Simulation summary

- BrCd2Sb in P3m1, #156: PET-OMat-S (machine-learned potential) modulus of rigidity (Hill average) 3.89 GPa, Young's modulus (Voigt–Reuss–Hill average) 10.95 GPa, stiffness matrix element C11 36.98 GPa, stiffness matrix element C12 32.39 GPa, stiffness matrix element C13 7.93 GPa, stiffness matrix element C33 22.62 GPa
- ordered Si0.5Ge0.5 in Pmc21, #26: AM05 theoretical energy gap 0.45 eV [expt.: Si0.5Ge0.5 (alloy, amorphous): optical gap = 1.45 eV (film, hydrogenated a-Si,Ge:H, about 50 at.% Ge, glow discharge, Tauc plot)]